DFT results

With AM05, we obtain for W2Rh4CuNi (P4/nmm) (2 + 2 superlattice) an electronic density of states near the Fermi level (within about 0.4 eV) of 0.734 states/eV per atom.
With r2SCAN+SOC, we obtain for L12 TiAl3 (Pm-3m) an electronic density of states near the Fermi level (within about 0.4 eV) of 0.525 states/eV per atom.
Calculations on tetragonal MgCu2SnTe4 (P-42m) with PBEsol yield an electronic density of states near the Fermi level (within about 0.4 eV) of 0.227 states/eV per atom.
Calculations on B2 ruthenium monosilicide with PBEsol yield an electronic density of states near the Fermi level (within about 0.4 eV) of 0.153 states/eV per atom.
Calculations on VCrSnC (P-3m1) with PBEsol yield an electronic density of states near the Fermi level (within about 0.4 eV) of 0.849 states/eV per atom, a spin polarization near the Fermi level of 16.16 % and a highest spin magnetic moment among all atomic sites of 1.006 Bohr magnetons.
With PBEsol+SOC, we obtain for tetragonal UNiP2 (P4/nmm) (remark: doubtful) an electronic density of states near the Fermi level (within about 0.4 eV) of 1.433 states/eV per atom, a highest spin magnetic moment among all atomic sites of 0.794 Bohr magnetons and a max. abs. orbital moment on a single atom of 0.925 Bohr magnetons.
Calculations on monoclinic ordered TiCoSi0.5Ge0.5 (P21/m) (2/2 SL) with r²SCAN yield an electronic density of states near the Fermi level (within about 0.4 eV) of 0.707 states/eV per atom.
With rev-vdW-DF2, we obtain for MnSeS (P3m1) (1 + 1 superlattice) an electronic density of states near the Fermi level (within about 0.4 eV) of 0.553 states/eV per atom, a spin polarization near the Fermi level of -25.36 % and a highest spin magnetic moment among all atomic sites of 2.704 Bohr magnetons.
With BLYP, we obtain for Ag2BiSb (Pmma) (1 + 1 superlattice) an electronic density of states near the Fermi level (within about 0.4 eV) of 0.487 states/eV per atom.
With r²SCAN, we obtain for orthorhombic FeRuN4 (P21212) (2/2 SL) an electronic density of states near the Fermi level (within about 0.4 eV) of 0.573 states/eV per atom.
With r²SCAN, we obtain for TaWCo8Cu2 (P-4m2) (2 + 2 superlattice) an electronic density of states near the Fermi level (within about 0.4 eV) of 0.990 states/eV per atom, a spin polarization near the Fermi level of -44.80 % and a highest spin magnetic moment among all atomic sites of 1.604 Bohr magnetons.
Calculations on orthorhombic ordered Ba0.5Ca0.5Mg0.75Cd0.25 (Fmmm) (1/1 SL) with r²SCAN yield an electronic density of states near the Fermi level (within about 0.4 eV) of 0.816 states/eV per atom.
With r2SCAN+SOC, we obtain for AgAuIn2 (Pmc21) (1 + 1 superlattice) an electronic density of states near the Fermi level (within about 0.4 eV) of 0.315 states/eV per atom.
Calculations on tetragonal Ba2Au3Al4As (P-4m2) with r²SCAN yield an electronic density of states near the Fermi level (within about 0.4 eV) of 0.488 states/eV per atom.
With WC, we obtain for FeCoGaGe (P4/nmm) (1 + 1 superlattice) an electronic density of states near the Fermi level (within about 0.4 eV) of 0.590 states/eV per atom.
Calculations on tetragonal MoV4 (I4/m) with EV93 yield an electronic density of states near the Fermi level (within about 0.4 eV) of 1.347 states/eV per atom.